Computed values

## tetragonal tungsten silicide (I4/mmm, No. 139), Sn atom occupying a Si lattice site, 1 in 18
PBE results
substitution energy: 2.3 eV

## Mg₂GeSiN₄ (P2₁, No. 4), Sb atom occupying a Si lattice site, 1 in 4
LDA results
remark: doubtful: it includes the strain energy of another functional's geometry
substitution energy: 6.3 eV